Simulation summary

[r2SCAN+rVV10] simple cubic Bi (#221), (110) surface plane, terminated by Bi over Bi: outward shift δz of outer Bi atoms with respect to mid-slab = 0.05 Å
[DFT (r2SCAN)] triclinic SnP2O7 (#2), (1-10) surface plane, terminated by O over O and PO: outward shift δz of outer O atoms with respect to mid-slab = -0.75 Å
[r2SCAN+rVV10] monoclinic Bi2AsS2 (#12), (100) surface plane, terminated by S over Bi and As: outward shift δz of outer S atoms with respect to mid-slab = 0.06 Å
[DFT (r2SCAN)] Ta5Al3C (P63/mcm), (10-10) surface, ending in Al over Ta: outward shift δz of outer Al atoms with respect to mid-slab = 0.08 Å
[DFT (r2SCAN)] rhombohedral ordered Hf0.25Zr0.75N (#166), (0001) surface plane, terminated by half a layer of Zr over N, Zr and N: outward shift δz of outer Zr atoms with respect to mid-slab = -0.25 Å
[r2SCAN+rVV10] orthorhombic Sr3As4 (#43), (010) surface plane, terminated by SrAs over SrAs2: outward shift δz of outer As atoms with respect to mid-slab = 0.00 Å, outward shift δz of outer Sr atoms with respect to mid-slab = -0.10 Å
[r2SCAN+rVV10] InAs2Se6 (C2/c), (11-1) surface, ending in Se over Se and AsSe2: outward shift δz of outer Se atoms with respect to mid-slab = -0.35 Å
[r2SCAN+U] tavorite Fe(SO4)F (#15), (001) surface plane, terminated by half a layer of Fe over O: outward shift δz of outer Fe atoms with respect to mid-slab = -1.68 Å
[DFT (r2SCAN)] monoclinic CoNi3Si4 (#11), (012) surface plane, terminated by 4 Si over CoNi3: outward shift δz of outer Si atoms with respect to mid-slab = -0.21 Å
[DFT (r2SCAN)] Rb2ZnH4 (Pnma), (100) surface, ending in Rb over H: outward shift δz of outer Rb atoms with respect to mid-slab = -0.10 Å
[DFT (r2SCAN)] rhombohedral Sr4BiO6 (#167), (11-20) surface plane, terminated by half a layer of Sr2Bi2 over 2 O: outward shift δz of outer Sr atoms with respect to mid-slab = -0.09 Å, outward shift δz of outer Bi atoms with respect to mid-slab = -0.09 Å
[DFT (r2SCAN)] BaMg2(BO3)2 (P-1), (010) surface, ending in O over O and MgB: outward shift δz of outer O atoms with respect to mid-slab = -0.56 Å
[DFT (r2SCAN)] hexagonal Li2O2 (#194), (10-11) surface plane, terminated by half a layer of Li over Li and O: outward shift δz of outer Li atoms with respect to mid-slab = -0.41 Å
[r2SCAN+rVV10] Ga2Te5 (I4/m), (110) surface, ending in half a plane of Te over Te and Te: outward shift δz of outer Te atoms with respect to mid-slab = -0.59 Å
[DFT (r2SCAN)] Ba3ZnON2 (P4/mmm), (110) surface, ending in Ba3ZnON2 over Ba3ZnON2: outward shift δz of outer Ba atoms with respect to mid-slab = -0.05 Å, outward shift δz of outer O atoms with respect to mid-slab = -0.32 Å, outward shift δz of outer Zn atoms with respect to mid-slab = 0.01 Å, outward shift δz of outer N atoms with respect to mid-slab = -0.11 Å
[DFT (r2SCAN)] C54 TiSi2 (#70), (111) surface plane, terminated by Si over Si and Ti: outward shift δz of outer Si atoms with respect to mid-slab = -0.31 Å